{"formula": "Ta2NbC3(10-10) surface", "sg": "P-3m1, No. 164", "case": "8.1 Å film", "xc": "LDA", "density of states within about 0.2 eV of the Fermi energy [states/eV per atom]": 0.378}
{"formula": "Pd(111) surface", "sg": "Fm-3m, No. 225", "case": "4.5 Å film", "xc": "LDA (VWN)", "remark": "doubtful", "density of states within about 0.2 eV of the Fermi energy [states/eV per atom]": 2.284}
{"formula": "LaYTe6", "sg": "Amm2, No. 38", "case": "nanosheet, 2 layers", "xc": "PBE+D3(BJ)", "density of states within about 0.2 eV of the Fermi energy [states/eV per atom]": 0.234}
{"formula": "Pt2GeSi", "case": "slab cut parallel to the (100) plane, about 7 Å thick (on the ordered crystal's own axes), with Sn for the outermost Ge", "xc": "PBEsol", "density of states within about 0.2 eV of the Fermi energy [states/eV per atom]": 0.397}
{"formula": "HfTiN2(11-20) surface", "sg": "P-6m2, No. 187", "case": "9.0 Å film", "xc": "LDA", "density of states within about 0.2 eV of the Fermi energy [states/eV per atom]": 0.583}
{"formula": "Zr2CSn MAX phase", "sg": "P63/mmc", "case": "(11-20) surface, 6.7 Å film", "xc": "PBE", "density of states within about 0.2 eV of the Fermi energy [states/eV per atom]": 0.671}
{"formula": "Ni3AgZn4", "sg": "Cmmm", "xc": "PBEsol", "density of states within about 0.2 eV of the Fermi energy [states/eV per atom]": 0.388}
{"formula": "TaNb2(001) surface", "sg": "Fmmm, No. 69", "case": "21.1 Å film", "xc": "PBE", "density of states within about 0.2 eV of the Fermi energy [states/eV per atom]": 1.387}